Simulation summary

According to PBEsol, the band of the Si-O stretch of OH bonded to Si (mixed with the bend of OH bonded to Si; motion of the slab's own bonds; 5 modes per cell) at the reacting site before the step O-H* + SiH2I2 → O-SiH2I* + HI on α-cristobalite SiO2(101) with 4.9 single silanols per nm² (1.6 nm² cell) has an average length of the bonds undergoing the stretching vibration of 1.641 Å.